First-principles data

formula & system & functional & remark & result \\
\hline
Ti at the Σ9 (221)[1-10] symmetric tilt grain boundary in fcc Rh & most stable site, one solute atom per 0.87 nm² & r²SCAN & - & distance between the titanium solute and its closest rhodium neighbor 2.62 angstrom; Bader partial charge of the Ti impurity atom 1.56 e; V$_{Voronoi}$ of the Ti solute 13.6 Å^3 \\
titanium at the coincidence interface of rhodium (111) with silicon-terminated 3C-SiC(111) & site of lowest segregation energy, one solute atom per 0.75 nm², near-coincidence match of 4:3 surface cells, in-plane rotation 30°, misfit accommodated by straining SiC 0.7% and 0.7% & r²SCAN & an idealized interface, with no sites tried inside the SiC & distance between the titanium solute and its closest rhodium neighbor 2.62 angstrom; Bader partial charge of the Ti impurity atom 1.55 e; Hirshfeld magnetic moment on the Ti solute atom 0.00 μ_B; V$_{Voronoi}$ of the Ti solute 13.6 Å^3 \\